First-principles data

crystal  symmetry  case  experimental value  functional  result
2H-gallium antimonide  -  -  GaSb (F-43m): density 5.6137 g/cm³ (single crystal, 298 K)  PBEsol  unit cell dimension a 4.307 Å; unit-cell parameter c 7.099 Å; ρ 5.576 g/cm^3; mean nearest-neighbour distance 2.643 Å; shortest Sb–X distance (X in the first shell) 2.643 Å; maximum distance from Sb to its first-shell neighbors 2.655 Å
monoclinic ordered Ge$_{0.2}$Si$_{0.8}$C  Cm  at 12 GPa  -  PBE  unit cell dimension a 10.21 Å; unit-cell edge length b 3.080 Å; unit-cell parameter c 7.544 Å; ρ 3.941 g/cm^3; mean nearest-neighbour distance 1.871 Å; shortest Si–X distance (X in the first shell) 1.856 Å
rhombohedral Mg$_{2}$GeSiO$_{6}$  R3  -  -  PBEsol  unit cell dimension a 4.860 Å; unit-cell parameter c 13.64 Å; ρ 4.381 g/cm^3; mean nearest-neighbour distance 1.853 Å
tetragonal Ag$_{6}$AuPd  P4/mmm  -1% uniaxial strain along [001]  -  r2SCAN  unit cell dimension a 4.099 Å; unit-cell parameter c 8.076 Å; ρ 11.63 g/cm^3; mean nearest-neighbour distance 2.866 Å; shortest Au–X distance (X in the first shell) 2.898 Å; maximum distance from Au to its first-shell neighbors 2.899 Å
PdTa2S5Se  -  sheet, +1% uniaxial strain along a shortest lattice vector  -  PBEsol  unit cell dimension a 3.281 Å; unit-cell edge length b 18.11 Å; mean nearest-neighbour distance 2.405 Å; z$_{max}$ − z$_{min}$ of the atomic positions 3.589 Å; shortest Pd–X distance (X in the first shell) 2.319 Å; maximum distance from Pd to its first-shell neighbors 2.440 Å
Ti$_{3}$C$_{2}$Si MAX phase  -  -3% biaxial strain in the (0001) plane  unstrained Ti3C2Si (P63/mmc): a = 3.07, c = 17.67 Å, density 4.53 g/cm³ (ceramic)  PBE  unit cell dimension a 2.980 Å; unit-cell parameter c 18.04 Å; ρ 4.683 g/cm^3; mean nearest-neighbour distance 2.184 Å; shortest Ti–X distance (X in the first shell) 2.064 Å; maximum distance from Ti to its first-shell neighbors 2.155 Å
orthorhombic WNbS$_{3}$Te  Pmm2  +2.4% uniaxial strain along [001]  -  PBE+D3(BJ)  unit cell dimension a 3.290 Å; unit-cell edge length b 12.47 Å; unit-cell parameter c 5.805 Å; ρ 6.979 g/cm^3; mean nearest-neighbour distance 2.475 Å; shortest Te–X distance (X in the first shell) 2.720 Å
rhombohedral nickel monoaluminide (NiAl)  R$\bar{3}$m  +1.5% biaxial strain in the (0001) plane  unstrained NiAl (Pm-3m): density 5.9 g/cm³ (298 K)  PBEsol  unit cell dimension a 2.741 Å; unit-cell parameter c 11.49 Å; ρ 5.706 g/cm^3; mean nearest-neighbour distance 2.485 Å; shortest Al–X distance (X in the first shell) 2.485 Å; maximum distance from Al to its first-shell neighbors 2.741 Å
Sr3LaTaAl3O12  Amm2  -0.8% uniaxial strain along [100]  -  PBEsol  unit cell dimension a 3.848 Å; unit-cell edge length b 10.85 Å; unit-cell parameter c 10.89 Å; ρ 6.247 g/cm^3; mean nearest-neighbour distance 2.044 Å; shortest O–X distance (X in the first shell) 1.887 Å
orthorhombic TiW$_{2}$ZrSi$_{4}$  Pmm2  at 4 GPa  -  r2SCAN  unit cell dimension a 3.178 Å; unit-cell edge length b 7.810 Å; unit-cell parameter c 4.907 Å; ρ 8.441 g/cm^3; mean nearest-neighbour distance 2.569 Å; shortest Si–X distance (X in the first shell) 2.536 Å
antiperovskite GaCr$_{3}$N  Pm$\bar{3}$m  -  a = 3.879 Å (cubic antiperovskite)  PBEsol  unit cell dimension a 3.779 Å; ρ 7.379 g/cm^3; mean nearest-neighbour distance 2.046 Å
trigonal RePtSe$_{4}$  P3m1  at 4.5 GPa  -  rev-vdW-DF2  unit cell dimension a 3.564 Å; unit-cell parameter c 10.86 Å; ρ 9.691 g/cm^3; mean nearest-neighbour distance 2.513 Å; shortest Re–X distance (X in the first shell) 2.536 Å; maximum distance from Re to its first-shell neighbors 2.539 Å